DFT results

Calculations on a surface Hf atom (bonded to 6 F, and to N of the adsorbate; 0.2 Å below the adsorbate-free surface's top heavy atom) beside intact adsorbed HfCp(NMe2)3 on HfO₂(-111) (monoclinic, fluorinated, F coverage 18.3 nm⁻²) (0.76 nm⁻² coverage) with r²SCAN on r²SCAN+rVV10 geometries (remark: the surface is metastable, as it has a lower form; a bond of the surface opens) yield a ground-state q_Bader(Hf) of 2.72 e.